Calculations on C10H12FNO3 (P2_1, No. 4) with r²SCAN+rVV10 yield an occupation n_2p per C atom of 2.7, a DOS-weighted average of E − E_VBM over occupied C 2p states of -4.51 eV, an occupation n_1s per H atom of 0.6, a DOS-weighted average of E − E_VBM over occupied H 1s states of -5.59 eV, an occupation n_2p per O atom of 4.7 and a DOS-weighted average of E − E_VBM over occupied O 2p states of -2.99 eV. With r²SCAN+rVV10 shifted to the HSE06 gap, we obtain for AtHfN (Pmmn, No. 59) a calculated onset–gap separation (E_onset − E_gap) of 0.57 eV, an optical absorption edge at 10 μm⁻¹ (direct transitions only) of 3.54 eV, an optical absorption coefficient for vertical transitions at a wavelength of 589 nm of 0.52 per μm and an ideal solar cell efficiency η (thickness L = 0.5 μm, direct absorption) of 13.3 %. With r2SCAN, we obtain for Ga2IrRh (Fm-3m, No. 225) a shortest Ir–Ga distance of 2.61 Å and a shortest Rh–Ga distance of 2.61 Å. Calculations on CN3O4Y8 (R-3m, No. 166) with r2SCAN yield an interband imaginary permittivity ε″ at 0.5 eV of 1.8, an interband imaginary permittivity ε″ at 0.75 eV of 0.58, an interband imaginary permittivity ε″ at 1 eV of 0.31, an interband imaginary permittivity ε″ at 1.25 eV of 0.40, an interband imaginary permittivity ε″ at 1.5 eV of 0.59 and an interband imaginary permittivity ε″ at 2 eV of 0.50. With r2SCAN, we obtain for AlBa5Zn4 (P4/mmm, No. 123) a formation energy per atom of -0.14 eV atom⁻¹. Calculations on Li4AlCrO6 (C2) with r²SCAN+U yield a shortest Cr–O distance of 1.85 Å, a shortest Al–O distance of 1.89 Å and a shortest Li–O distance of 1.98 Å. Calculations on AcO6TlU (P-31c, No. 163) with r2SCAN yield a principal EFG component Vzz at the O site of 4.22 ×10²¹ V/m², an EFG asymmetry parameter η at the O site of 0.57, a magnitude of the O quadrupole coupling constant of 2.61 MHz and a position of the highest-frequency peak in the oxygen NQR spectrum of 0.743 MHz. Calculations on Y2Mg3Au2 (C2/m) with r2SCAN yield a calculated band gap of 0.00 eV. Calculations on MgRb2S4Sn (I-4, No. 82) with r²SCAN+rVV10 shifted to the HSE06 gap yield a static index of refraction (electronic only) of 2.02, an ε∞ of 4.10, a 589 nm refractive index of 2.11, a birefringence in the long-wavelength limit of 0.100, a birefringence at 589 nm of 0.110 and an Abbe number Vd of 16. With r2SCAN, we obtain for Cu7Pd5 (C2/m, No. 12) a Pd 4d partial density of states at the Fermi level per eV per Pd atom of 0.35 and a Cu 3d partial density of states at the Fermi level per eV per Cu atom of 0.12. Calculations on Ag3Cr(NH3)6(CN)6·2H2O (P-1, No. 2) with HSE06 yield a calculated band gap of 4.28 eV. Calculations on Ru3TaTi2 (P4/mmm, No. 123) with r2SCAN yield a shortest Ti–Ru distance of 2.66 Å and a shortest Ta–Ru distance of 2.71 Å. With r2SCAN, we obtain for MgNaP (P4/nmm, No. 129) a shortest Mg–P distance of 2.59 Å and a shortest Na–P distance of 2.89 Å. With r²SCAN+rVV10, we obtain for antimony-121 Mössbauer spectra of BiS3Sb (Pnma, No. 62) a chemical isomer shift of antimony with respect to InSb of -6.82 mm/s, a Sb Mössbauer quadrupole coupling constant e²qQ of 7.36 mm/s, a principal EFG component Vzz at the Sb site of -16.8 ×10²¹ V/m² and an EFG asymmetry parameter η at the Sb site of 0.12. With r2SCAN, we obtain for CoGe2Hf2 (C2/m, No. 12) a plasma frequency ωp of 3.02 eV, an rms electron group velocity at EF of 3.23 ×10⁵ m/s, a bulk resistivity × electron mean free path of 18.8 ×10⁻¹⁶ Ω m², a lowest Drude plasma frequency of 2.33 eV, a highest plasma frequency ωp in any direction of 3.36 eV and a ρλ product along the best axis of 15.4 ×10⁻¹⁶ Ω m². With r²SCAN+rVV10, we obtain for Br6MgNaPm (P-31c, No. 163) an in-plane electron effective mass m*ab of 1.6 mₑ and a c-axis electron effective mass of 20 mₑ.